Calculated properties

Q: What does r²SCAN+rVV10 with HSE06 band edges give for the La2SiO5 (100)–Ru (0001) interface?
A: The n-type barrier height is 2.68 eV.